Simulation summary

| Crystal | Space group | System | Method | Remark | E_surf [J m-2] |
|---|---|---|---|---|---|
| TiNb₄ | C2/m | (100) slab, 13.4 Å film | HSE06 | doubtful: it includes the strain energy of another functional's geometry | 2.55 |
| YCu₄Zn₂ | I4/mmm | (100) slab, 9.5 Å film | PBEsol | - | 1.66 |